Calculations on a platinum interstitial defect in AlSb with HSE06 (remark: this charge state isn't settled) yield a distance from the Pt atom to its nearest neighbour, Al (charge +1) of 2.55 Å.